DFT results

Compound, Symmetry, Method, Remark, Formation energy [eV/atom]
HfTi₅Ga₂O₂, #38, vdW-DF-cx, doubtful: it includes the strain energy of another functional's geometry, -1.45